Computed values

germanium (111), monolayer hydrogen-terminated (one H per top Ge atom), after 4.8 H per nm² are replaced by chlorine, removal of one surface atom as GeCl4(g), 1.25 nm² supercell
functional: rev-vdW-DF2//r2SCAN+rVV10
remark: not checked against measurements; an upper bound
removal energy (at the easiest site found, with any ligands taken from the surface): 4.38 eV